Al5GaSb5As (Cm) | HSE06 | formation enthalpy -0.31 eV atom⁻¹
TiTa2W3 (P4/mmm) | r2SCAN+SOC | formation enthalpy -0.01 eV atom⁻¹
CuRu4Ti3 (R-3m) | PET-MAD-S 1.6 (machine-learned potential) | formation enthalpy -0.56 eV atom⁻¹
Sc2MgSe (R-3m) | r2SCAN | formation enthalpy -0.86 eV atom⁻¹
RbKZn2F6 (Fm-3m) | PET-MAD-S 1.6 (machine-learned potential) | formation enthalpy -2.85 eV atom⁻¹
KGaF4 (P4/mmm) | PET-MAD-S 1.6 (machine-learned potential) | formation enthalpy -3.00 eV atom⁻¹
Ru3MoTi4 (P4/mmm) | rVV10 (remark: doubtful: it includes the strain energy of another functional's geometry) | formation enthalpy -0.56 eV atom⁻¹
Rb5NaO2Te (P4/mmm) | PBEsol | formation enthalpy -1.00 eV atom⁻¹